Simulation summary

AlCTi2 [No. 194], interstitial chlorine atom, lowest-energy site, Cl coordinated by 2 Ti and 3 Al, Cl from HCl with H2 as by-product; PBEsol on rescaled r²SCAN geometries (remark: not checked against measurements); solution energy without ZPE correction 1.52 eV; E_sol incl. r2SCAN ZPE 1.52 eV
AlP (F-43m) with 6.25% of the Al atoms replaced by Be (1.5×10²¹ cm⁻³), periodic neutral impurities, r2SCAN lattice of the undoped host, spin-orbit coupling neglected; HSE06 on r²SCAN geometries (remark: this method missed its lab check); m_opt (pristine host, rigid-band model, equal hole density) 0.638 m_e; bare plasma frequency ωp of the pristine host under rigid-band p-type doping to the same carrier density 1.81 eV
amorphous In2O3 (a-In2O3), O atom (bonded to 3 In; 3.31 Å from the defect) at interstitial H (charge -1; as H on metal; nearest metals In at 1.9 Å, In at 2.8 Å, In at 2.8 Å, In at 3.1 Å and In at 3.5 Å); HSE06 on r²SCAN geometries (remark: such values missed their lab check; a learned potential made the glass; usually not the lowest form at this charge); C_Q (e²qQ/h) of ¹⁷O 3.48 MHz
O interstitial in low-density amorphous InGaZnO4 (4.75 g/cm³), site-averaged value; r2SCAN (remark: a learned potential made the glass; not checked against measurements; a lower hop is often missed); lowest single-hop barrier (charge -2, the spare oxide ion moves on) 0.71 eV
a-InGaZnO (In:Ga:Zn = 2:1:3), O atom (bonded to 3 In at 2.03 to 2.08 Å), non-defective cell, melt-quench realization 4; LAK on r²SCAN geometries (remark: such values missed their lab check; a learned potential made the glass); C_Q (e²qQ/h) of ¹⁷O 4.24 MHz
amorphous ternary oxide containing indium and zinc in a mole ratio of 5 to 1, O atom (bonded to 4 In at 2.08 to 2.20 Å), non-defective cell, melt-quench realization 3; LAK on r²SCAN geometries (remark: such values missed their lab check; a learned potential made the glass); C_Q (e²qQ/h) of ¹⁷O 2.01 MHz
(101)-oriented alpha-cristobalite SiO2 with 4.9 Q3 Si-OH surface sites per nm², band of the Si-O stretch of O bonded to Hf and Si (mixed with the Hf-O stretch of O bonded to Hf and Si; one mode per cell) at the reacting site before the step O-HfCl3* + iPrOH → O-HfCl2(OiPr)* + HCl (earlier: HfCl4 binds at O-H and loses Cl as HCl), cell area 1.6 nm²; rev-vdW-DF2 (remark: such values missed their lab check in r2SCAN+rVV10); wave number (harmonic) 998 1/cm
β-Si3N4(0001) functionalized with NH2 at 6.0/nm² and NH at 6.0/nm², band of the scissor of NH2 bonded to Hf and Si (2 modes per cell) at the reacting site after the step N-H* + N-HfCl3* → (N)2HfCl2* + HCl (earlier: HfCl4 binds at N-H and loses Cl as HCl), cell area 1.5 nm²; r²SCAN+rVV10 (remark: not checked against measurements; the product may have lower forms); IR intensity per cell from the dynamic dipole normal to the surface 45 km/mol
m-Hf0.5Zr0.5O2 (space group P21/c) with substitutional Gd at 12.5% and Si at 6.25% of cation sites plus charge-compensating vacancies at 3.12% of O sites, fully relaxed, single Hf13Zr13Gd4Si2O62 SQS; r2SCAN; average clamped static dielectric constant 18.2; smallest principal value of εr^S (static) 16.1; intermediate principal static dielectric constant (strain-clamped) 18.7; highest principal component of the static clamped-strain permittivity 19.8
theta-alumina, pair made of hafnium incorporated on the aluminum sublattice and an interstitial hydrogen atom, charge +1, spin 1/2, on the Al site with 6 O at a mean 1.93 Å, about Cs symmetry, nucleus: O with 1 H at 1.09 Å and 3 Al at 1.83 to 2.01 Å, 1.09 Å from the atom with the most spin; r²SCAN on HSE06 geometries (remark: this charge is never the stable one; in a test radical the isotropic part was over 25% off the all-electron value); ¹⁷O hyperfine coupling (Axx + Ayy + Azz)/3 -169 MHz; axial component of the ¹⁷O hyperfine tensor, (A∥ − A_iso)/2 -20.7 MHz
clean (111)-oriented Cu2O surface, N atom (in C8H21N2Si; bonded to H, C and Si, and to Cu of the surface) of reacted SiH2(NHtBu)2 (split into C8H21N2Si (on Cu and O) and OH (with O from the slab, with no bond to the surface)), coverage = 0.81/nm2; PBEsol ΔSCF on r²SCAN+rVV10 geometries (remark: not checked against measurements; another termination may be more stable; the surface is metastable, as it has a lower form; includes a rearrangement of the slab; other products may be lower); core-level N 1s binding-energy shift (relative to N bonded to H, C and Si in gaseous SiH2(NHtBu)2) 0.93 eV
cyclo[C(CH2CH3)CH2CH2CH2CH]/Ni2Al3(10-11) adsorption system (Al-terminated surface); rev-vdW-DF2 (remark: this method missed its lab check on binding energies); adsorption free energy in the harmonic approximation at 200 °C and 10 Pa -0.23 eV; adsorption free energy in the harmonic approximation at 300 °C and 10 Pa 0.06 eV; adsorption free energy in the harmonic approximation at 400 °C and 10 Pa 0.34 eV
CaCuSn [No. 44], r2SCAN-relaxed structure, a < c < b; r²SCAN+SOC + Boltzmann transport with a constant relaxation time (remark: the same calculation in r2SCAN missed its lab check on Hall coefficients for a constant mean free path; so anisotropic that a polycrystal's value can lie far from the mean); low-field ordinary Hall constant at 295 K for a field applied along the a direction (positive if hole-like) 3.76 ×10⁻¹⁰ m³/C; ordinary Hall effect (OHE) coefficient in a weak b-axis magnetic field at 295 K (negative for electrons) 13.2 ×10⁻¹⁰ m³/C; low-field ordinary Hall coefficient RH at 295 K for B ∥ c 5.28 ×10⁻¹⁰ m³/C; ordinary Hall effect (OHE) coefficient averaged over orientations at 295 K (weak field, negative for electrons) 7.40 ×10⁻¹⁰ m³/C
amorphous fluorinated silicon oxide (SiOF) with 7 at.% fluorine (simulation cell Si36F8O68), reaction Si-O + HBr → Si-Br + H-O of one molecule with one Si-O bond, at one 1.59 Å bond picked as typical, with the attacked Si bonded to 1 F and 3 O, and the leaving O to 2 Si at an angle of 153° to the bond; rev-vdW-DF2 on r²SCAN+rVV10 geometries (remark: barely checked against measurements; the glass is a bond-switching model; probably about 0.2 eV too low, to judge by coupled cluster on molecules; the attacked bond doesn't fully break); energy of the transition state with respect to the separated reactants (free molecule and glass) 1.53 eV; reaction barrier measured from the molecule's most stable state beside the bond 1.71 eV
gas-phase reaction Ru(C2H5)Cp(CO)2 + Si(OH)3(Si(OH)3) → Ru(Si(OH)3)Cp(CO)2 + Si(OH)3(CH2CH3), second reactant: a molecular model of an oxygen vacancy, which is an Si-Si bond; surface modeled: silica; ωB97X-D3(BJ); ΔS_rxn at 298 K and 1 bar 8.6 J/(mol K); zero-point energy difference (products minus reactants) -0.8 kJ/mol
the reaction HCOOH* → CHOH* + O* on Ru(0001) precovered with 5.9 CH3 per nm², 1.02 nm² cell; optB88-vdW//rev-vdW-DF2 (remark: the same calculation in rev-vdW-DF2 missed its lab check on clean surfaces' barriers); transition-state energy relative to the adsorbed reactant 0.95 eV; transition-state energy relative to that on the clean surface, both referenced to the gas phase 0.31 eV